First-principles data

Formula, Case, Theory, Remark, Result
the gas-phase dissociative ionization e⁻ + Ni(CO)3(PH3) → Ni(CO)2(PH3)⁺ + CO + 2 e⁻, -, ωB97M-V//ωB97X-D3(BJ), not checked against measurements; far from the other functionals; the double hybrid and the other functionals disagree, 0 K thermochemical limit for the reaction 7.94 eV
the aqueous equilibrium [Y(H2O)8]³⁺ + H2PO4⁻ ⇌ [Y(H2PO4)(H2O)7]²⁺ + H2O, "ligand, in any protonation state: phosphate", r²SCAN-D4/SMD//B3LYP-D4 with no outer waters, the same calculation in ωB97M-V/SMD missed its lab check; the method's mean absolute error on like measurements is 8.8 log units, binding constant expressed as log10 K at 25 °C 6.2